Simulation summary

Within DFT-PBEsol, W3Ta2 in R-3m, no. 166 is found to have a bulk resistivity × MFP, c direction of 12.03 10⁻¹⁶ Ω m².